First-principles data

TiZn₅ (space group #65)
functional: r2SCAN
formation energy: -0.14 eV per atom

TiRhIrAl (space group #216)
functional: r2SCAN
electrons per atom (filled shells, Al 3p): 2.3
band centre from the Fermi level (filled shells, Al 3p): -4.55 eV

C₃₅H₃₀BrFN₄O₄ (space group #1)
functional: r2SCAN+rVV10 shifted to the HSE06 gap
refractive index at 589 nm (at 50° from c): 1.69
refractive index at 589 nm (at 41° from c): 1.75
refractive index at 589 nm (at 25° from b): 1.95

Zr₄AgC₃ (space group #194)
functional: r2SCAN
net magnetic moment: 0.09 μB per atom